DFT results

formula & symmetry & system & functional & remark & result \\
\hline
wurtzite BeO & P6$_3$mc, #186 & diffusion of the Ni$_{Be}$-v$_{Be}$ complex, path: the lowest for long-range travel within one plane, charge -2 & hybrid DFT (HSE06) & not checked against measurements & diffusion barrier 1.83 eV \\
ZrSi$_2$ & Cmcm, #63 & migration of the Mn interstitial, axes c < a < b & optB86b-vdW on r²SCAN geometries & not checked against measurements & E$_m$ in the (010) plane 3.95 eV; upper bound on the 3D migration barrier 5.29 eV; highest saddle-point energy along the Mn diffusion path relative to bulk Mn 3.43 eV \\
ZrN & Fm$\bar{3}$m, #225 & Fe diffusing by the vacancy mechanism, on N's site, paired with a vacancy of N & DFT (r2SCAN) & not checked against measurements; activation energies built on it missed their lab check & 3D migration barrier 2.81 eV; highest transition-state energy among the impurity hops, referenced to the ground-state impurity–vacancy complex 2.12 eV \\
diffusion of the Ni vacancy along the Σ5 (310)[001] symmetric tilt grain boundary in fluorite NiSi2 & - & - & DFT (PBEsol) & not checked against measurements & E$_m$ along [001] 1.58 eV; E$_m$ along [1$\bar{3}$0] 2.47 eV; lowest-direction migration energy relative to bulk -0.57 eV; migration barrier in the easiest direction minus the bulk's, plus the segregation energy -1.44 eV \\
Ti$_2$AlC & P6$_3$/mmc, #194 & migration of the Sb interstitial & PBEsol on r²SCAN geometries & not checked against measurements & E$_m$ in the (001) plane 1.38 eV; upper bound on the 3D migration barrier 9.17 eV; highest saddle-point energy along the Sb diffusion path relative to bulk Sb 1.28 eV \\
Nb$_4$N$_3$ & I4/mmm, #139 & Na diffusing by the vacancy mechanism, on Nb's site, paired with a vacancy of Nb & DFT (r2SCAN) & not checked against measurements; activation energies built on it missed their lab check & E$_m$ in the (001) plane 3.65 eV; upper bound on the 3D migration barrier 4.79 eV; highest transition-state energy among the impurity hops, referenced to the ground-state impurity–vacancy complex 2.56 eV \\
bcc Ta & - & diffusion of the Cr$_{Ta}$-v$_{Ta}$ complex, path: the lowest for long-range travel & DFT (r2SCAN) & - & diffusion barrier 1.10 eV \\
ZrB$_2$ & P6/mmm, #191 & Mn diffusing by the vacancy mechanism, on Zr's site, paired with a vacancy of Zr & PBEsol on r²SCAN geometries & not checked against measurements; activation energies built on it missed their lab check & E$_m$ in the (001) plane 5.07 eV; highest transition-state energy among the impurity hops, referenced to the ground-state impurity–vacancy complex 2.57 eV \\